Compound; Symmetry; Method; Result
PdCu3Ga3; #176; r2SCAN; "interband contribution to ε2 at 0.5 eV 87; interband contribution to ε2 at 0.75 eV 42; interband contribution to ε2 at 1 eV 24; interband contribution to ε2 at 1.25 eV 18; interband contribution to ε2 at 1.5 eV 16; interband contribution to ε2 at 2 eV 18"
YMgSi; #189; r2SCAN; "interband contribution to ε2 at 0.5 eV 30; interband contribution to ε2 at 0.75 eV 29; interband contribution to ε2 at 1 eV 17; interband contribution to ε2 at 1.25 eV 18; interband contribution to ε2 at 1.5 eV 13; interband contribution to ε2 at 2 eV 19"
Rh2GeAs; #11; r2SCAN; "interband contribution to ε2 at 0.5 eV 8.3; interband contribution to ε2 at 0.75 eV 12; interband contribution to ε2 at 1 eV 14; interband contribution to ε2 at 1.25 eV 17; interband contribution to ε2 at 1.5 eV 18; interband contribution to ε2 at 2 eV 24"
ScAgZn14; #38; r2SCAN; "interband contribution to ε2 at 0.5 eV 178; interband contribution to ε2 at 0.75 eV 102; interband contribution to ε2 at 1 eV 66; interband contribution to ε2 at 1.25 eV 47; interband contribution to ε2 at 1.5 eV 39; interband contribution to ε2 at 2 eV 30"
YRh2Al2; #129; r2SCAN; "interband contribution to ε2 at 0.5 eV 69; interband contribution to ε2 at 0.75 eV 43; interband contribution to ε2 at 1 eV 39; interband contribution to ε2 at 1.25 eV 31; interband contribution to ε2 at 1.5 eV 24; interband contribution to ε2 at 2 eV 16"
Cu5Zn4; #139; r2SCAN; "interband contribution to ε2 at 3 eV 11; interband contribution to ε2 at 5 eV 5.4"
Ba2NdIrO6; #225; r2SCAN; "interband contribution to ε2 at 3 eV 2.4; interband contribution to ε2 at 5 eV 0.74"
TiTaMoGa; #99; r2SCAN; "interband contribution to ε2 at 0.5 eV 36; interband contribution to ε2 at 0.75 eV 41; interband contribution to ε2 at 1 eV 39; interband contribution to ε2 at 1.25 eV 33; interband contribution to ε2 at 1.5 eV 31; interband contribution to ε2 at 2 eV 29"
SrLaPt2; #11; r2SCAN; "interband contribution to ε2 at 3 eV 15; interband contribution to ε2 at 5 eV 6.5"
V2NiGa; Immm; r2SCAN; "interband contribution to ε2 at 0.5 eV 64; interband contribution to ε2 at 0.75 eV 62; interband contribution to ε2 at 1 eV 34; interband contribution to ε2 at 1.25 eV 34; interband contribution to ε2 at 1.5 eV 26; interband contribution to ε2 at 2 eV 19"
NbCoRhIn; #216; r2SCAN; "interband contribution to ε2 at 0.5 eV 0.12; interband contribution to ε2 at 0.75 eV 3.6; interband contribution to ε2 at 1 eV 21; interband contribution to ε2 at 1.25 eV 26; interband contribution to ε2 at 1.5 eV 25; interband contribution to ε2 at 2 eV 33"
LiHfAl6; #123; r2SCAN; "interband contribution to ε2 at 0.5 eV 29; interband contribution to ε2 at 0.75 eV 31; interband contribution to ε2 at 1 eV 32; interband contribution to ε2 at 1.25 eV 33; interband contribution to ε2 at 1.5 eV 34; interband contribution to ε2 at 2 eV 34"